[r2SCAN+rVV10] α-cristobalite SiO₂(101) with a single-silanol density of 4.9 nm⁻², band of the Si-O stretch of OH bonded to Si (mixed with the motion of the slab's own bonds; the lower in wavenumber of 2 such; one mode per cell) at the reacting site before the step Hf-O-H* + SiMe3(NMe2) → Hf-O-SiMe3* + HNMe2 (earlier: HfCl4 binds at O-H and loses Cl as HCl, then H2O replaces the grafted group's Cl with OH, releasing HCl (three times)), A_cell = 1.6 nm²: avg. bond length (stretching bonds) = 1.630 angstrom, bond-projected interatomic force constant in Cartesian coordinates = 26.3 eV/Å², relative contribution of the named vibration to the band = 76 %